DFT results

Crystal  Space group  Case  experiment  Theory  Calculated minimum direct energy gap [eV]
trigonal lithium aluminum sulfide (LiAlS2)  P3m1  -  -  DFT-r2SCAN  2.122
magnesium selenide (MgSe)  -  (11-20)-oriented slab, ca. 8 Å thick, outermost selenium exchanged for tellurium  -  DFT-HSE06  3.575
tetragonal SnSiO4  I4_1/amd  (110) surface, thickness t = 4.6 Å  -  DFT (LDA)  1.517
t-ZrO2  -  (100) surface, thickness t = 3.6 Å  ZrO2 (tetragonal, P42/nmc): smallest direct gap = 5.87 eV (film, nanostructure, 5 nm layers in Al2O3 nanolaminate, Al2O3 absorption subtracted, optical transmission and reflection)  HSEsol  5.205